First-principles data

| crystal | symmetry | case | method | remark | result |
|---|---|---|---|---|---|
| BN(CH3)2_ads on molybdenum (321) | - | - | optB88-vdW//rev-vdW-DF2 | the same calculation in rev-vdW-DF2 missed its lab check | energy of formation from BH3(g), NH3(g), CH4(g) and H2(g) -1.30 eV |
| interstitial H near the interface of amorphous Hf0.5Zr0.5O2 on amorphous SiO2 | - | 1.3 Å into the amorphous SiO2 from interface 1, bonded to 1 O at charge +1, bonded to 1 Si at charge -1, Fermi level at the VBM of amorphous Hf0.5Zr0.5O2, against H2 molecules | r²SCAN | one site in one model; not checked against measurements | defect formation energy E_f for q = +1 -2.46 eV |
| RuO3(OH) adsorbed on Ru(10-15) | - | - | rev-vdW-DF2 | this method missed its lab check | formation energy referenced to solid Ru and gas-phase H2O and H2 -0.67 eV |
| Al(C2H5)Cl adsorbed on the Al-terminated (110) surface of γ-TiAl | - | - | r2SCAN+rVV10//rev-vdW-DF2 | the same calculation in rev-vdW-DF2 missed its lab check; the slab's lower magnetic state isn't used | formation energy w.r.t. Al(s) + CH4(g) + HCl(g) + H2(g) -1.03 eV |
| an interstitial O2 molecule in amorphous In-Ga-Zn oxide (In:Ga:Zn = 1:1:4) | - | at a site beside a void where it rests at charge 0 as a triplet O2 molecule, with O bonded to no metal, and O bonded to Zn at 2.30 Å, Fermi level at the conduction band minimum, against O2 gas | HISS | a learned potential made the glass; not checked against measurements, and a related check on crystals missed; without dispersion; one site in one model | E^f (q = -1) -0.01 eV |
| SiICH3 adsorbed on Si-terminated hexagonal MoSi2(10-11) | - | - | r2SCAN+rVV10//rev-vdW-DF2 | the same calculation in rev-vdW-DF2 missed its lab check | energy of formation from CH4(g), SiH4(g), HI(g) and H2(g) -1.76 eV |
| F-doped amorphous In-Ga-O (one F_O, In:Ga = 1:2) | - | O site with O–Ga bonds of 1.86, 1.87 and 2.06 Å before defect formation, εF at the CBM, μ = ½E(F2) and ½E(O2) | DD-PBE0 | a learned potential made the glass; not checked against measurements; one site in one model | E^f (q = +1) -0.28 eV |
| N-doped amorphous Ga-Zn-O (one N_O, Ga:Zn = 2:1) | - | O site originally coordinated by two Ga (1.83, 1.94 Å) and one Zn (2.09 Å), Fermi level at the CBM, referenced to ½N2 and ½O2 | HSE | a learned potential made the glass; not checked against measurements, and a related check on crystals missed; a single hole may be bound too weakly; one site in one model | E^f (q = 0) 4.84 eV |
| Ta(CH3)3Cl adsorbed on the (110) facet of Al3Ta with Al as the terminating layer | - | - | RPBE//rev-vdW-DF2 | the same calculation in rev-vdW-DF2 missed its lab check | formation energy w.r.t. Ta(s) + CH4(g) + HCl(g) + H2(g) 1.55 eV |
| F-doped amorphous In-Zn-O (one F_O, In:Zn = 1:1) | - | original O coordination: 2 Zn at 1.95 and 2.08 Å, 2 In at 2.07 and 2.14 Å, electron chemical potential at the CBM, referred to half a molecule each of F2 and O2 | HISS | a learned potential made the glass; not checked against measurements; one site in one model; the ion has left its site, so it's more like an interstitial near a neutral vacancy | E^f (q = -1) 1.41 eV |
| N on O's site in amorphous In-Ga oxide (In:Ga = 3:1) | - | at an O site originally bonded to In at 2.14 Å, In at 2.19 Å, In at 2.28 Å, Fermi level at the conduction band minimum, against ½N2 and ½O2 | r²SCAN | a learned potential made the glass; not checked against measurements, and a related check on crystals missed; one site in one model | E^f (q = +1) 4.86 eV; E^f (q = -1) 4.41 eV |
| interstitial hydrogen near the SiO2/Si(110) heterointerface | - | 0.0 Å into the Si from interface 2, bonded to 1 O at charge +1, bonded to 1 Si at charge -1, Fermi level at the VBM of Si, against H2 molecules | r²SCAN | one site in one model; not checked against measurements | defect formation energy E_f for q = 0 1.36 eV; defect formation energy E_f for q = -1 1.71 eV |
| interstitial F in a-InGaZnO4 cooled at a rate of 270 K ps⁻¹ | - | at a site where it rests at charge -1 as a fluoride ion, with F bonded to Zn at 2.05 Å, Ga at 2.16 Å, In at 2.25 Å, Fermi level at the conduction band minimum, against ½F2 | r²SCAN | a learned potential made the glass; not checked against measurements; one site in one model | E^f (q = -1) -3.81 eV |
| Co(CH3)Cl on the Al/Co-terminated (110) surface of CoAl | - | - | RPBE//rev-vdW-DF2 | the same calculation in rev-vdW-DF2 missed its lab check | formation energy w.r.t. Co(s) + CH4(g) + HCl(g) + H2(g) 0.86 eV |
| cubic tantalum metal | No. 229 | neutral monovacancy (VTa) | optB86b-vdW on r2SCAN geometries | not checked against measurements | E_form 3.19 eV |
| HCOO adsorbed on Rh(111) already carrying 11.9 F adatoms per square nanometre | - | supercell area of 1.01 nm² | optB88-vdW//rev-vdW-DF2 | the same calculation in rev-vdW-DF2 missed its lab check on clean surfaces | formation energy w.r.t. H2O(g) + CH4(g) + H2(g) 2.11 eV; change in E_ads with respect to the pristine surface (positive = less strongly bound) 1.13 eV |